Computed values

Compound, Space group, Method, Remark, Result
SnGeTe4, "P-3m1, no. 164", vdW-DF-C09, doubtful, mean density of states in a window of roughly ±0.2 eV centred on EF 0.716 states/eV per atom
RuPdTiSi6, P3m1, LDA, -, mean density of states in a window of roughly ±0.2 eV centred on EF 0.464 states/eV per atom
ReMoTe4, "P-6m2, no. 187", rev-vdW-DF2, -, mean density of states in a window of roughly ±0.2 eV centred on EF 0.616 states/eV per atom; spin polarisation near the Fermi level 16.41 %; max. atomic spin moment ms 0.374 μB
Li2TaSe2, "P-4m2, no. 115", WC, -, mean density of states in a window of roughly ±0.2 eV centred on EF 0.813 states/eV per atom